DFT results

1. bare Ru(0001) versus amorphous HfO2 with 6.7 OH per nm², initial uptake of (ethylcyclopentadienyl)(pyrrolyl)ruthenium with no inhibitor, precursor at 10 Pa: transition-state theory on r²SCAN+rVV10 (no better than guessing on published processes) (remark: this method missed its lab check on sticking probabilities; first steps on ideal surfaces, not a film's selectivity; one patch of a glass that a learned potential made; this approach missed its lab check on selectivity; uptake on HfO2 may be too high; uptake on Ru(0001) may be too high) log10 of the Ru(0001)/HfO2 uptake rate ratio at 150 °C 0.0, log10 of the Ru(0001)/HfO2 uptake rate ratio at 350 °C 5.9
2. gaseous Zr(NH2)3, name: triamidozirconium: ωB97M-V//ωB97X-D3(BJ) zirconium 4d content of the orbital vacated by vertical electron removal 63 %, zirconium 5s content of the orbital vacated by vertical electron removal 33 %, root-mean-square (RMS) radius of the orbital from which the electron is removed in vertical ionization 1.7 angstrom
3. decomposition of chemisorbed or physisorbed SiHCl2 to surface-bound SiCl2 and H on Co/Si-terminated CoSi(100): harmonic transition-state theory on rev-vdW-DF2 (remark: this method missed its lab check on barriers) log10 of the rate constant of the forward reaction in s⁻¹ at 200 °C 10.7, log10 of the rate constant of the forward reaction in s⁻¹ at 300 °C 11.2, log10 of the rate constant of the forward reaction in s⁻¹ at 400 °C 11.6
4. a-InGaZnO4 with interstitial F, at a site where it rests at charge -1 as a fluoride ion, with F bonded to In at 2.21 Å, In at 2.32 Å, Fermi level at the conduction band minimum, against ½F2: HSE06 (relaxed in HSE06) (remark: a learned potential made the glass; not checked against measurements; one site in one model) charged-state formation energy (q = -1) -3.00 eV
5. AlHCl* → AlCl* + H* on Ni(111): rev-vdW-DF2 (remark: this method puts whole depositions too far uphill) Δ_rE for separately adsorbed species -0.88 eV
6. tetragonal ScCo2Si2 (space group I4/mmm, #139), r2SCAN structure: PBEsol + Boltzmann transport with a constant mean free path (remark: the same calculation in r2SCAN missed its lab check; a component's sign depends on the scattering that is assumed) normal Hall coefficient at 295 K (low field along a, negative for n-type conduction) 3.46 ×10⁻¹⁰ m³/C, initial slope dρ_H/dB of the ordinary Hall resistivity at 295 K for B ∥ c (negative if electron-like) -1.04 ×10⁻¹⁰ m³/C, orientation-averaged normal Hall coefficient at 295 K (low field, negative for n-type conduction) 1.96 ×10⁻¹⁰ m³/C
7. H3O⁺-mediated Si–N hydrolysis in the SiN_x cluster model Si(NH2)F2-NHSiH3 in aqueous acid, 3 further explicit waters, etchant at 1 mol/L, associative path: PBE0-D3(BJ)/SMD//B3LYP-D4 (remark: this method missed its lab check) G_rel of the reactant complex (RC) at 25 °C, with the infinitely separated reactants set to zero 24.3 kJ/mol, ΔG_TS1 relative to the sum of the isolated reactants (Si–O bond making, T = 25 °C) 38.4 kJ/mol, ΔG(INT1, adduct) at 25 °C relative to separated reactants -10.6 kJ/mol, ΔG(separated reactants → adduct Int2) at 25 °C -14.3 kJ/mol, Gibbs energy ΔG of transition state 3 (involving 2 hydrogen transfers) at 25 °C referenced to the reactants at infinite separation -8.3 kJ/mol, Gibbs energy ΔG at 25 °C of the third intermediate (an adduct) referenced to infinitely separated reactants -34.8 kJ/mol
8. gas-phase reaction InMe2(StBu) → InMe2(SH) + Me2C=CH2: r²SCAN-D4//PBE0-D3(BJ) (remark: not checked against measurements) ΔrH(298 K) 64.2 kJ/mol
9. neutral B atom interacting with a neutral Ir atom in vacuum, lowest electronic state found: scalar-relativistic r²SCAN E(next) − E(lowest) for the electron configurations found at R = 1.3 Å 0.57 eV, E(next) − E(lowest) for the electron configurations found at R = 1.4 Å 0.20 eV, E(next) − E(lowest) for the electron configurations found at R = 1.5 Å 0.11 eV
10. epsilon1-Cu3Ge (space group Pmmn), r2SCAN structure, axes a < c < b: r²SCAN + spin-orbit coupling average carrier speed at the Fermi level 9.63 ×10⁵ m/s
11. substitutional N at the O site in a-InGaZnO with In:Ga:Zn = 3:1:2, at an O site originally bonded to Ga at 1.88 Å, Zn at 2.01 Å, In at 2.10 Å, In at 2.16 Å: DD-PBE0 (remark: a learned potential made the glass; not checked against measurements, and a related check on crystals missed; a single hole may be bound too weakly; one site in one model; may include the glass's own relaxation) effective U parameter (correlation energy) -1.42 eV
12. gas-phase dissociation AuCl(CNMe)⁺ → AuCl + CNMe⁺, CNMe: methyl isocyanide: ωB97M-V//ωB97X-D3(BJ) (remark: not checked against measurements) fragmentation energy at 0 K 4.85 eV